First-principles data

Within PBE+D3(BJ), cubic lithium mercury phosphide (LiHgP) (F4̄3m) (+3% equibiaxial strain in (111), other strain components zero) (remark: without LO-TO splitting) is found to have a maximum zone-center phonon frequency (no LO-TO splitting) of 253 cm-1. Within GGA-PBE, tetragonal potassium zirconium molybdenum sulfide (K₂ZrMoS₆) (P4/mmm) (pressure: 6 GPa) (remark: doubtful) is found to have a mean density of states in a window of roughly ±0.2 eV centred on EF of 0.450 states/eV per atom. hexagonal potassium silver sulfide (K₅AgS₃) (P6̄2m) (under biaxial strain of +1.5% in the (0001) plane) was studied in MACE-MPA-0 (machine-learned potential), where its total energy per atom referenced to zero strain equals 2.588 meV/atom and its mean biaxial stress (tension positive) equals 0.791 GPa. Within HSE, Sr4AlNbO8 (C2/m) is found to have a calculated band gap of 3.77 eV.